Calculated properties

[HSE06 + SOC] Cu2InAlTe4 (space group I-42m): undoped conductivity over relaxation time (a, 600 K) = 0.00036 ×10¹⁸ per Ω m s, undoped conductivity over relaxation time (a, 900 K) = 0.017 ×10¹⁸ per Ω m s, undoped conductivity over relaxation time (c, 600 K) = 0.00029 ×10¹⁸ per Ω m s, undoped conductivity over relaxation time (c, 900 K) = 0.013 ×10¹⁸ per Ω m s
[r2SCAN + SOC] Cu₂HgSnSe₃S (space group #8) (remark: The undoped crystal's own electrons and holes change the coefficient by 10 μV/K or more up to 10¹⁹ per cm³ at 300 K, up to 10²⁰ at 600 K and up to 10²⁰ at 900 K, and the second set's often at heavier doping and lower temperature too. Those values, of which some even have their sign reversed, hang on the gap, and on giving electrons and holes the same relaxation time. r2SCAN can close a real gap. HSE06 gives these bands a gap of 0.40 eV): undoped Seebeck coefficient (best conducting, 300 K) = -39 μV/K, undoped Seebeck coefficient (best conducting, 600 K) = -44 μV/K, undoped Seebeck coefficient (best conducting, 900 K) = -55 μV/K, undoped Seebeck coefficient (second, 300 K) = -68 μV/K, undoped Seebeck coefficient (second, 600 K) = -57 μV/K, undoped Seebeck coefficient (second, 900 K) = -71 μV/K